1. hydroxylated ZrO2(-111) of the monoclinic phase, with 4.5 bridging OH groups per nm², reaction O-Zr(NMe2)3* → O-ZrH(NMe2)2* + MeN=CH2 (β-hydride elimination; following O-H* + Zr(NMe2)4 → O-Zr(NMe2)3* + HNMe2; the grafted Zr is bonded to two O of the surface), simulation box cross-sectional area: 1.33 nm2: rev-vdW-DF2//r²SCAN+rVV10 (remark: not checked against measurements) activation energy Ea 1.83 eV, Ea,rev (from adsorbed products) 0.17 eV, overall activation energy (maximum energy increase from any state to any later state, including desorption) 2.41 eV
2. zinc-blende GaAs (space group F-43m), interstitial Ti, charge +2, spin 1, about C3v symmetry, nucleus: As with 4 Ga at 2.38 to 2.47 Å, 5.05 Å from the atom with the most spin, mean of 3 alike: HSE06 ⁷⁵As nuclear quadrupole coupling constant 53.0 MHz, EFG asymmetry parameter η 0.02, net spin within the atom's Voronoi cell -0.001 electrons, PAW-sphere s spin population of the atom 0.001 electrons, p contribution to the site's PAW-sphere spin magnetisation -0.001 electrons